Calculated properties

LAK on r2SCAN geometries run on amorphous In-Zn oxide (In:Zn = 1:1), O atom (neighbours Zn at 1.93 Å (which has 3 O), Zn at 1.97 Å (4 O), Zn at 1.97 Å (4 O), In at 2.30 Å (6 O); 3.16 Å from the defect) at an O vacancy (charge +1; the missing O was bonded to 2 In and 3 Zn; nearest metals Zn at 1.9 Å, In at 2.2 Å, Zn at 2.4 Å, Zn at 2.6 Å and In at 2.6 Å) (remark: a learned potential made the glass; it may ionize in a larger cell; this form is never the stable one in HSE06) finished: site-projected s spin magnetisation (PAW sphere) = 0.004 electrons, l = 1 projected spin population in the atom's PAW augmentation sphere = 0.048 electrons
r²SCAN run on amorphous Ga-Zn-O with Ga:Zn = 2:1, O atom (neighbours Ga at 1.86 Å (which has 4 O), Zn at 1.97 Å (4 O), Zn at 2.09 Å (5 O); H at 2.10 Å; 2.09 Å from the defect) at an O vacancy holding two H (charge +1; as two H on metals; the missing O was bonded to 2 Ga and 2 Zn; nearest metals Ga at 2.2 Å, Zn at 2.4 Å, Ga at 2.4 Å, Zn at 2.6 Å and Ga at 3.6 Å) (remark: a learned potential made the glass; this form is never the stable one in HSE06) finished: site-projected s spin magnetisation (PAW sphere) = 0.006 electrons, l = 1 projected spin population in the atom's PAW augmentation sphere = 0.149 electrons